Simulation summary

| Compound | Theory | Remark | Result |
|---|---|---|---|
| the reaction TiCl4* + H* → TiCl3* + HCl* on Al-terminated Al3Ti(110) | harmonic transition-state theory on rev-vdW-DF2 | this method missed its lab check on barriers | log10 of the forward rate coefficient in s⁻¹ per surface site at 200 °C, for unit coverages of the reactants -6.1; log10 of the forward rate coefficient in s⁻¹ per surface site at 300 °C, for unit coverages of the reactants -2.6; log10 of the forward rate coefficient in s⁻¹ per surface site at 400 °C, for unit coverages of the reactants -0.1; log10 of the site-normalized backward rate constant in s⁻¹ at unit coverages, 300 °C 9.9 |
| Mo(HF)NF4* dissociation to MoNF4* + HF* on β-Mo2N(001) (Mo/N termination) | harmonic transition-state theory on optB88-vdW//rev-vdW-DF2 | the same calculation in rev-vdW-DF2 missed its lab check on barriers | log₁₀ of the forward rate constant kf (s⁻¹) at 200 °C 10.5; log₁₀ of the forward rate constant kf (s⁻¹) at 300 °C 11.0; log₁₀ of the forward rate constant kf (s⁻¹) at 400 °C 11.4; log10 of the site-normalized backward rate constant in s⁻¹ at unit coverages, 300 °C -0.8 |
| elementary step C2H5* + * → CH3CH* + H* on Ru(10-15) | harmonic transition-state theory on optB88-vdW//rev-vdW-DF2 | the same calculation in rev-vdW-DF2 missed its lab check on barriers | log₁₀ of the forward rate constant kf (s⁻¹) at 200 °C 9.7; log₁₀ of the forward rate constant kf (s⁻¹) at 300 °C 10.4; log₁₀ of the forward rate constant kf (s⁻¹) at 400 °C 10.9; log10 of the site-normalized backward rate constant in s⁻¹ at unit coverages, 300 °C 6.8 |
| reaction TiN* → Ti* + N* on N/Ti-terminated TiN(100) | harmonic transition-state theory on optB88-vdW//rev-vdW-DF2 | the same calculation in rev-vdW-DF2 missed its lab check on barriers | log₁₀ of the forward rate constant kf (s⁻¹) at 200 °C -21.1; log₁₀ of the forward rate constant kf (s⁻¹) at 300 °C -15.2; log₁₀ of the forward rate constant kf (s⁻¹) at 400 °C -11.1; log10 of the site-normalized backward rate constant in s⁻¹ at unit coverages, 300 °C 11.6 |